According to DFT (r2SCAN), the 10 non-hydroxyl O atoms (those within 4 Å of the defect) at interstitial H (charge -1; as a hydroxyl; nearest metals Ga at 2.5 Å, In at 2.6 Å, In at 2.9 Å, Ga at 2.9 Å and In at 3.0 Å) in amorphous InGaZnO4 of low density (5.24 g/cm³) (remark: not checked against measurements; a learned potential made the glass; metals trap two of the electrons, and in HSE06 such forms are almost never as stable as charge +1; includes a lasting rearrangement of the glass; without the cell's charged background, about 0.2 eV higher per unit of positive charge) has a mean initial-state chemical shift in O 1s binding energy with respect to the same sites in the defect-free host of -0.08 eV.